{"compound": "ordered Ta0.5Nb0.5O2 (100)", "space_group": "I41", "method": "r²SCAN", "workfunction [eV]": 4.04}
{"compound": "cubic cesium silver antimony chloride (311)", "method": "r2SCAN+rVV10", "remark": "perhaps lowered by a distortion", "surface energy [J m⁻²]": 0.30}
{"compound": "cubic antiperovskite Mg3SbN (100)", "method": "r²SCAN", "surface energy [J m⁻²]": 1.03}
{"compound": "AlSnO(BO3)", "space_group": "Pnma", "system": "face: (1 0 1)", "method": "a search for surface states (r2SCAN)", "remark": "may differ on a face or cut of like energy", "calculated electronic gap of the surface [eV]": 2.61}
{"compound": "orthorhombic calcium manganite", "method": "HSE", "magnetic moment per atom [Bohr magnetons per atom]": 0.00}
{"compound": "ZnGaSbTe", "space_group": "R3m", "system": "neutral Te monovacancy (V_Te)", "method": "r2SCAN+rVV10", "change in net spin moment caused by a single vacancy [μ_B]": 0.00}
{"compound": "GdTiSbO6", "space_group": "Pna21", "method": "r²SCAN", "ρ_calc [g cm⁻³]": 6.53, "energy above the convex hull of competing phases [meV per atom]": -20, "atomisation energy per atom [eV atom⁻¹]": 5.99}
{"compound": "Sc2TaCo5B2 (201)", "space_group": "P4/mbm", "method": "r²SCAN", "remark": "on the TaCo2 side of (201), next to Co, Sc and Ta", "energy of dissociatively adsorbed H2 with adjacent fragments, using the r²SCAN functional [eV]": -1.79}
{"compound": "Cd2MnO4", "space_group": "Pbam", "method": "r2SCAN+rVV10", "magnetic moment per atom [Bohr magnetons per atom]": 0.00}
{"compound": "FeGaO4", "space_group": "P21/c", "system": "(10-2) surface", "method": "r²SCAN", "surface energy [J m⁻²]": 1.24}
{"compound": "Li2HgSiO4", "space_group": "Pmn21", "method": "HSE", "calculated bandgap [eV]": 3.02}
{"compound": "Zr3AuN", "space_group": "Cmcm", "method": "r²SCAN", "magnetic moment per atom [Bohr magnetons per atom]": 0.00}